Computed values

| Formula | Case | Functional | Remark | Shortest C–Rh bond length between adsorbate and surface [Å] | d_max(Rh-C) within the adsorbate [Å] | r_max(C–C), adsorbate-internal bonds [Å] |
|---|---|---|---|---|---|---|
| Rh(MeCp)(chd) adsorbed on Rh(100) | chd: 1,3-cyclohexadiene | rev-vdW-DF2 | an adsorbed state has a lower form, perhaps behind a barrier | 2.17 | 2.49 | 1.54 |